First-principles data

With r²SCAN+rVV10, we obtain for In-doped m-HfO₂ (P21/c), 6.25 cat% In, with 1.56% compensating O vacancies (stress-free, one quasi-random Hf30In2O63 cell) an average transverse effective charge Z*T of In of 3.51 e, an average transverse effective charge Z*T of Hf of 5.11 e and an average transverse effective charge Z*T of O of -2.54 e. With ωB97M-V/SMD//B3LYP-D4, we obtain for the aqueous oxidation of the Si-H bond of Si(SiH3)(NH2)(OH)-H (a cluster model of silicon with nitrogen) by H2O2 (3 further explicit waters, etchant at 1 mol/L, multistep oxidation) (remark: this method missed its lab check; the change with temperature is unreliable; probably overstates the barrier, as another protonated group would leave first; probably too high, as this functional overestimates saddles with a long O-O bond) an activation free energy at 80 °C (largest rise from the reactants or any earlier minimum) of 90.6 kJ/mol and a log10 of the reaction rate per bond in 1/s from the Eyring equation at 80 °C with 1 M etchant of -0.5. Calculations on gaseous TeHMe (name: hydrido(methyl)tellurium) with PBE0-D3(BJ)//ωB97X-D3(BJ) (remark: not checked against measurements) yield an IP_vert of 8.32 eV and an adiabatic ionisation energy of 8.30 eV. With HSE06 on r²SCAN geometries, we obtain for an In atom (bonded to 5 O at 1.99 to 2.46 Å) in amorphous InGaZnO_x (In/Ga/Zn molar ratio 5/1/3) (defect-free, quenched sample 4) (remark: such values missed their lab check, which had only other elements; a learned potential made the glass) a nuclear quadrupole interaction constant C_Q(¹¹⁵In) of -420 MHz. With r²SCAN on r²SCAN+rVV10 geometries, we obtain for one Cl2 molecule in non-crystalline SiOCN with 11 atom % H (represented by Si₄₀O₄₀N₁₈C₁₀H₁₄) (at one cell's lowest site, centred 2.9 Å from the nearest atom of the undisturbed glass, closest contact Cl to N 2.62 Å) (remark: not checked against measurements; the glass is a bond-switching model; for the intact gas, which may also react with the glass) a dissolution energy (referenced to the free gas, negative if favorable) of -0.36 eV. Calculations on a C atom (in C5H5Ru; bonded to H, 2 C and Ru; one of 5 alike) of the adsorbed product of the step RuCp2 → Ru(C5H5)* + C5H5* on pristine Rh(111) (coverage 1.01 per nm²) with r²SCAN+rVV10 (remark: the product may have lower forms) yield a d(C–H) of 1.08 angstrom, a d_C-C of 1.43 angstrom, a d(C–Ru) of 2.23 angstrom and a height z (z = 0 at the top heavy atom of the adsorbate-free surface) of 3.7 angstrom. Calculations on the reaction Si-O + HCl → Si-Cl + H-O of one molecule with one Si-O bond in CH₂-bridged OSG (SiCOH) with CH₂ at 25% of the bridging sites (modeled as Si₃₂C₁₆O₄₈H₃₂) (at one 1.63 Å bond picked as typical, with the attacked Si bonded to 3 O and 1 C, and the leaving O to 2 Si at an angle of 140° to the bond) with PBE0-D3(BJ) on r²SCAN+rVV10 geometries (remark: the glass is a bond-switching model) yield a computed electronic gap of the cell at k = 0 before the gas molecule enters of 7.01 eV and a computed Γ-point electronic gap of the cell in the initial state (molecule in place, not yet reacted) of 7.04 eV. With LAK on r²SCAN geometries, we obtain for an O atom (bonded to 3 In and 1 Zn; 3.69 Å from the defect) at interstitial H (charge -1; as H on metal; nearest metals Zn at 1.8 Å, In at 2.0 Å, Zn at 2.1 Å, Ga at 3.1 Å and Ga at 3.4 Å) in amorphous InGaZnO4 (cooled at 3 K/ps) (remark: such values missed their lab check; a learned potential made the glass; usually not the lowest form at this charge; includes a lasting rearrangement of the glass) a ¹⁷O quadrupole coupling C_Q (eQV_zz/h) of 2.34 MHz. With RPBE-D3//r²SCAN+rVV10, we obtain for HCOOH bound to hydroxylated α-Al₂O₃(0001), areal density of bridging OH 15.3/nm² (coverage 0.73 per nm², intact) (remark: not checked against measurements) an energy of adsorption, negative when adsorption is favorable of -0.94 eV. Calculations on the reaction Si-O + HF → Si-F + H-O of one molecule with one Si-O bond in Zn₂SiO₄ in non-crystalline form (at one 1.64 Å bond picked for a low transition state, with the attacked Si bonded to 4 O, and the leaving O to 1 Si and 2 Zn at angles of 108° and 125° to the bond) with rev-vdW-DF2 on r²SCAN+rVV10 geometries (remark: barely checked against measurements; a learned potential made the glass; other bonds change too; probably about 0.2 eV too low, to judge by coupled cluster on molecules; the search is unsure in glasses with a metal; includes a lasting rearrangement of the glass; a higher saddle may lie on the way) yield an E(TS) − E(free molecule) − E(empty glass) of -0.23 eV. With rev-vdW-DF2, we obtain for pseudomorphic Fe on fcc Co(100) (remark: the same calculation in r2SCAN+rVV10 missed its lab check on wetting) an incremental formation energy per atom of layer 1 vs. unstrained bulk metal (negative values indicate wetting) of 0.05 eV, an incremental formation energy per atom of layer 2 vs. unstrained bulk metal of 0.07 eV, a γ(1 ML/substrate) − γ(bare substrate), with μ_metal = E_bulk of 0.13 J/m2, an energy released per atom on forming the first monolayer from free gas-phase atoms (positive if exothermic) of 4.98 eV and an energy change per atom on swapping the first monolayer with the substrate's outermost layer of 0.02 eV. With r2SCAN meta-GGA, we obtain for an O atom (bonded to 3 In; 2.92 Å from the defect) at interstitial H (charge +1; as a hydroxyl; nearest metals Ga at 2.4 Å, In at 2.6 Å, In at 2.6 Å, In at 2.9 Å and Ga at 3.2 Å) in amorphous InGaZnO_x (In/Ga/Zn molar ratio 4/1/1) (remark: such values missed their lab check; a learned potential made the glass) a ¹⁷O quadrupole coupling C_Q (eQV_zz/h) of 6.08 MHz and a ηQ of 0.43.